First-principles data

* hexagonal GeSb4Te7, Ti_Sb defect (site 1 of 2), x_Ti = 25%: r2SCAN net spin moment of the cell 1 μB, largest spin moment on one atom 0.826 μB
* Ge1 N8 Si5 (Pm), Ge_N× defect (site 6 of 8), 28 atoms per supercell: RPBE (remark: doubtful) net spin moment of the cell 0.499 μB, largest spin moment on one atom 0.099 μB
* S3 Te1 W2 (P3m1), V_W× defect (next to 6 S), 24 atoms per supercell: rev-vdW-DF2 (remark: doubtful: the moment doesn't fit the electron count, so bands are partly filled on this k-mesh) net spin moment of the cell 0.678 μB, largest spin moment on one atom 0.085 μB
* Ir6Pt (Immm), Co substituting for Pt, 14.3% Co: PBEsol (remark: doubtful) net spin moment of the cell 1.658 μB